Calculated properties

Crystal; System; Theory; Remark; Reaction energy of the ligand's uptake [eV]
fluorinated monoclinic HfO2(-111) surface at a F coverage of 18.3 nm⁻²; "reaction Hf(acac)3* + F* + Sn(acac)2(g) → Hf(acac)4* + SnF(acac)(g) at a top Hf atom (originally bonded to 6 F; already out on the surface, 6.3 Å from its lattice site), on a reconstructed surface, cell area 1.31 nm²"; r2SCAN+rVV10; "not checked against measurements; a state may be metastable; crowded by its periodic images; the surface has many rebuilt forms, and lower ones may exist; the surface is metastable, as it has a lower form"; 0.47
CrF3(01-12) slab at its fivefold-coordinated site; reaction Cr(NMe2)* + F* + Ga(NMe2)3(g) → Cr(NMe2)2* + GaF(NMe2)2(g) at a top Cr atom (originally bonded to 5 F), 1.27 nm² supercell; rev-vdW-DF2//r2SCAN+rVV10; "not checked against measurements; a ligand is more a radical than an anion; a state may be metastable; another spin state is close in energy; electrons also move or pair; includes a change of distant moments; its electronic state is in doubt"; 0.10
(11-20) face of alpha-AlF3; reaction Al(NMe2)2* + F* + Ga(NMe2)3(g) → Al(NMe2)3* + GaF(NMe2)2(g) at a top Al atom (originally bonded to 5 F), 1.39 nm² supercell; HSE06-D3(BJ)//r2SCAN+rVV10; "not checked against measurements; a state may be metastable"; 1.41
ScF3(100) at its fivefold site; reaction Sc(SCH3)* + F* + CH3SH(g) → Sc(SCH3)2* + HF(g) at a top Sc atom (originally bonded to 5 F), 1.62 nm² cell; RPBE//r2SCAN+rVV10; "not checked against measurements; a state may be metastable; includes a rearrangement of the surface"; 1.63
NiF2(110); reaction Ni* + F* + HI(g) → NiI* + HF(g) at a top Ni atom (originally bonded to 5 F), 1.20 nm² cell; RPBE//r2SCAN+rVV10; not checked against measurements; -0.31
β-phase ZrF4(100); reaction Zr(CH3CN)* + CH3CN(g) → Zr(CH3CN)2* at a top Zr atom (originally bonded to 6 F), 1.54 nm² supercell; HSE06-D3(BJ)//r2SCAN+rVV10; not checked against measurements; -0.89